Calculated properties

When gaseous Mo(C2H4)(CO)⁻ (doublet, anion of: carbonyl(ethylene)molybdenum) is calculated with r2SCAN-D4//ωB97X-D3(BJ) (remark: a ground state's spin is unsure), the electronic energy of the sextet relative to the doublet is 0.13 eV and the quartet-state electronic energy with respect to the doublet state is 0.01 eV.
When gaseous MnI(CO)5⁺ (doublet, cation of: pentacarbonyliodomanganese) is calculated with ωB97M-V//ωB97X-D3(BJ), the electronic energy of the sextet relative to the doublet is 0.21 eV.